DFT results

rocksalt MgO with 4 Y_Mg and 2 V_Mg per 16 f.u., most favorable arrangement found, cell and ions relaxed, space group C2, referred to pseudo-cubic axes a ≤ b ≤ c by GGA-PBEsol (remark: not checked against measurements; includes local shifts around the defects) => mean Mg polar displacement along the a axis 0.000 Å, mean polar off-centring of magnesium along the b axis 0.005 Å, average polar displacement of Mg along c 0.005 Å, P_ion (formal charges) 0.4 μC/cm2